compound  space group  system  method  result
molybdenum sulfide selenide (MoSeS)  P-3m1  -  r²SCAN+rVV10  highest lattice vibrational frequency 446 1/cm; average phonon frequency 248 1/cm; Debye temperature θD from the average phonon frequency 476 K; largest phonon band gap 41 1/cm; energy of zero-point lattice vibrations 46.1 meV atom⁻¹; mass-specific isochoric heat capacity at 298 K 0.317 kJ/(kg K)
EuOs2P2 (europium osmium phosphide)  I4/mmm  -  r²SCAN  dNN(Os–P) 2.33 Å; dNN(Eu–P) 3.26 Å
Sb4As2Se3  C2/m  -  r²SCAN+rVV10  dNN(Sb–As) 2.71 Å; dNN(Sb–Se) 2.74 Å
SrYPt2As2 (strontium yttrium platinum arsenide)  P63/mmc  -  PBEsol+SOC  Tc (μ* = 0.10) 1.0 K; Tc (μ* = 0.16) 0.27 K
BaBi2Nb2O9  Cmc21  -  r²SCAN  highest lattice vibrational frequency 879 1/cm; average phonon frequency 312 1/cm; Debye temperature θD from the average phonon frequency 598 K; largest phonon band gap 0 1/cm; energy of zero-point lattice vibrations 58.0 meV atom⁻¹; mass-specific isochoric heat capacity at 298 K 0.318 kJ/(kg K)
ordered MoSe1.5S0.5  P-6m2  -  r²SCAN+rVV10  highest lattice vibrational frequency 455 1/cm; average phonon frequency 226 1/cm; Debye temperature θD from the average phonon frequency 433 K; largest phonon band gap 26 1/cm; energy of zero-point lattice vibrations 42.0 meV atom⁻¹; mass-specific isochoric heat capacity at 298 K 0.291 kJ/(kg K)
hafnium disulfide (HfS2)  R-3m  -  r²SCAN  1D RMS atomic displacement (S, 0 K) 4.9 pm; 1D RMS atomic displacement (S, 300 K) 9.4 pm; 1D RMS atomic displacement (Hf, 0 K) 3.5 pm; 1D RMS atomic displacement (Hf, 300 K) 10.0 pm
Sm2O2Se  P-3m1  holes  r²SCAN+SOC  Seebeck coefficient S at T = 900 K and doping concentration 1e+18 cm⁻³ 648 μV/K; Seebeck coefficient S at T = 900 K and doping concentration 1e+19 cm⁻³ 451 μV/K; Seebeck coefficient S at T = 900 K and doping concentration 1e+20 cm⁻³ 259 μV/K; Seebeck coefficient S at T = 900 K and doping concentration 1e+21 cm⁻³ 109 μV/K